Computed values

CaLaTc4Si4 (Cmmm)
functional: r²SCAN
remark: the magnetic order is undecided
net magnetization: 0.00 Bohr magnetons per atom